Calculated properties

Q: What does DFT-HSE06 give for Sr on W's site in 2H-WSe2 [P63/mmc] (remark: this charge state isn't settled)?
A: The distance between Sr and its nearest neighbor Se in the -3 charge state is 2.76 Å and the Sr dopant offset from the lattice site at q = -3 is 0.01 Å.